Within r2SCAN+rVV10, the (001) surface of Ac2MgSiN4 in P21/m (remark: from the mean of two faces 0.8 eV apart) is found to have a semilocal IP of 2.86 eV and a semilocal EA of 1.67 eV.
Within r2SCAN+rVV10, IrIn15Sb16 in #119 is found to have a volume per atom of 34.0 A^3/atom.
Within DFT-r2SCAN, CmTi2O6 in C2/m is found to have an elastic shear modulus of 66 GPa and a Young's modulus of 172 GPa.
BaCdSiTe4 in #40 was studied in r2SCAN+rVV10, where its ΔE_f equals -0.82 eV atom⁻¹.
Within r2SCAN+rVV10, the (0001) surface of Sc5C2N2 in R-3m is found to have a vacuum work function of 4.03 eV.
Ta14Nb8HgBi4 in #123 was studied in DFT-r2SCAN, where its ρ equals 12.51 g/cm^3, its cohesive energy E_c equals 6.39 eV atom⁻¹ and its density of states at the Fermi level equals 0.967 per eV per atom.
Within DFT-r2SCAN, CeThSb2 in #166 is found to have an average energy of a set of vacancies of 2.30 eV.
zinc-blende BePo in F-43m was studied in G0W0@r2SCAN, where its bandgap calculated with G0W0 equals 2.64 eV.
Li2CdS2 in #33 was studied in r2SCAN+rVV10, where its calculated minimum direct band gap equals 2.64 eV.
Within the study of a defect in DD-RSH-CAM (with r2SCAN's lattice and size correction), O vacancy in SrLaAlO4 in I4mm is found to have an E_C − E_D (DD-RSH-CAM) of 1.18 eV.
Within r2SCAN+DMFT at 600 K, paramagnetic, Cu2MnN2 in #166 (double counting: following, kelvin: 600) is found to have a charge gap of the paramagnetic DMFT solution of 0.0 eV and a largest instantaneous local magnetic moment along one axis from DMFT of 2.49 μB.
BaLa5Sb2Te4 in #123 was studied in r2SCAN+rVV10, where its elastic shear modulus equals 29 GPa and its Young's modulus equals 73 GPa.
Within DFT-HSE06, Ba2Cu2O3 in C2/m is found to have a calculated band-gap energy of 3.53 eV.
the (001) Sr2Ca3LaCu2Zn4Si6 surface in #12 was studied in DFT-r2SCAN, where its surface energy γ equals 1.13 J m⁻².
Within DFT-r2SCAN, Bi3NbO7 in #20 is found to have a volume per atom of 14.9 A^3/atom.
NaCaOF in #123 (anion: O) was studied in TDDFT on the F centre (PBE0, in an embedded cluster), where its average TD-DFT excitation energy of the F-center absorption band equals 4.01 eV, its lowest F-center absorption energy (TDDFT) equals 3.37 eV and its F-centre absorption band splitting by time-dependent density functional theory equals 0.97 eV.